DFT results

* hydroxylated (-111) surface of monoclinic ZrO2 with 4.5 bridging OH groups per nm², surface Zr atom (bonded to 6 O, and to O of the adsorbate; 1.3 Å below the adsorbate-free surface's top heavy atom) beside the adsorbed product of the step O-Hf(NEtMe)3* + H2O → O-Hf(NEtMe)2(OH)* + HNEtMe (earlier: Hf(NEtMe)4 binds at O-H and loses NEtMe as HNEtMe), coverage 0.75 per nm²: r2SCAN on r2SCAN+rVV10 geometries (remark: the product may have lower forms; less sure, as electrons probably drifted into a level that the hole pulls down) Bader charge of Zr (with the core hole, counting its charge) 2.72 e